[optB88-vdW//rev-vdW-DF2] the reaction Ru(dmbd)* + O* → Ru* + CH3C(CH2)C(CH3)CH2O* on Ru(10-15), dmbd: 2,3-dimethylbutadiene (remark: the same calculation in rev-vdW-DF2 missed its lab check; the saddle is only one stage's, and another may be higher; DFT didn't follow the whole path): activation energy E_a (reference: reactants adsorbed separately) = 2.21 eV
[r2SCAN+rVV10//rev-vdW-DF2] MoF₅(a) + SiH₃(a) → MoF₄(a) + SiH₃F(a) on a Mo(110) surface (remark: the same calculation in rev-vdW-DF2 missed its lab check; the path may rise further; only an estimate, as no saddle converged): activation energy E_a (reference: reactants adsorbed separately) = 0.45 eV